Simulation summary

We ran GFN1-xTB (tight binding) on rutile RuO2 (applied [110]–[001] shear of +3%) and found that its E_strained − E_unstrained is 2.186 meV atom⁻¹ and its shear stress τ is 2.193 GPa.

When monoclinic TaBiO4 (C2/m, #12) is calculated with r2SCAN+D3(BJ), the ρ is 8.876 g cm⁻³, the mean nearest-neighbour distance is 2.046 Å, the lattice parameter along the a axis is 10.54 Å, the b is 3.245 Å, the c is 6.053 Å and the conventional unit cell angle β is 124.9 deg. Experiment gives TaBiO4 (phase not stated) a density of 9.149 g/cm³ (from XRD lattice parameters).